Simulation summary

DFT (r2SCAN) gives an O atom (bonded to 1 In and 2 Ga; 2.98 Å from the defect) at an O vacancy (charge +2; the missing O was bonded to 1 In, 1 Ga and 2 Zn; nearest metals Zn at 2.1 Å, In at 2.2 Å, Zn at 2.3 Å, Ga at 2.6 Å and Ga at 3.6 Å) in amorphous InGaZnO4 (cooled at 3 K/ps) (remark: such values missed their lab check; a learned potential made the glass; includes a lasting rearrangement of the glass) a quadrupole coupling C_Q of ¹⁷O of 5.89 MHz and a field-gradient asymmetry η of 0.63.